First-principles data

[rev-vdW-DF2] interstitial O in the subsurface of Sc-terminated ScSi(010), axes c < a < b, the most weakly bound atom of an adsorbed layer of 5.2 O atoms/nm² (3 per cell), with the others left on the surface, most stable site up to 2.15 Å deep (remark: this method missed its lab check on pure metals): relative energy vs. surface O = 0.35 eV